Simulation summary

Task: estimate the LC-ωPBE result for a near-interface Si dangling bond with three O back-bonds at SiO$_{2}$/Si(110) (4.3 Å into the amorphous SiO2 from interface 2, total charge 0, reaction: Si• + H2O → Si-OH + H) (remark: one path at one site in one model; an end point may not be fully relaxed; more than one step, with one saddle converged; r2SCAN's zero-point terms may not suit the hybrids; not checked against measurements).
Answer: energy of the transition state relative to the neutral dangling bond alone and H2O in the gas 0.48 eV